DFT results

HSE06 on r2SCAN geometries predicts that an In atom (bonded to 5 O at 2.07 to 2.21 Å) in amorphous In-Ga-Zn oxide (In:Ga:Zn = 2:1:1) (defect-free, quenched sample 2) (remark: such values missed their lab check, which had only other elements; a learned potential made the glass) has a quadrupole coupling C_Q of ¹¹⁵In of -214 MHz.